{"compound": "rutile GeO₂ (P42/mnm) containing 1.5×10²¹ cm⁻³ substitutional W on Ge sites (4.17% site fraction)", "system": "periodic charge-neutral dopants, lattice of the undoped crystal from r2SCAN, site point group mmm, no spin-orbit coupling", "method": "HSE06 on r2SCAN geometries", "remark": "not checked against measurements; another form is close in energy, and other methods may prefer it", "mean energy of the lowest W d minority-channel level in the conduction band above the VB edge [eV]": 5.33, "E_min(W d, minority spin, CB) − E_VBM [eV]": 5.28, "minority-spin lowest W d band top in the conduction band, referenced to the valence band maximum [eV]": 5.35, "lowest minority-spin CB W d level occupation [%]": 0.0, "localization on W of the lowest minority-spin W d level in the CB [%]": 68}